Simulation summary

InCuCoSb (Pmn2_1, No. 31) by LDA -> density of states within about 0.4 eV of the Fermi level 0.541 states/eV per atom
YAuSi (P63/mmc) by OFR2 -> density of states within about 0.4 eV of the Fermi level 0.422 states/eV per atom
PtCaGe (P2_1/c, No. 14) by r2SCAN -> density of states within about 0.4 eV of the Fermi level 0.250 states/eV per atom
Y2CaTe3 (P-3m1, No. 164) by HISS -> density of states within about 0.4 eV of the Fermi level 0.330 states/eV per atom
Sn2InY2 (P4/mbm, No. 127) by PBEsol -> density of states within about 0.4 eV of the Fermi level 0.485 states/eV per atom
Sn3Ag7Pd5Sb (Pm, No. 6), Zn incorporated on the Ag sublattice (Zn_Ag) (site 6 of 7), 1 in 14 by r2SCAN -> density of states within about 0.4 eV of the Fermi level 0.361 states/eV per atom
Y6As2PTe3 (P-1, No. 2), neutral Y vacancy defect (Vac_Y) (next to 2 As, 1 P and 3 Te), 36-atom cell by r2SCAN+D3(BJ) -> density of states within about 0.4 eV of the Fermi level 0.304 states/eV per atom
IrCu2Al4 (Cmmm), neutral Cu vacancy, 28-atom cell by HSEsol -> density of states within about 0.4 eV of the Fermi level 0.205 states/eV per atom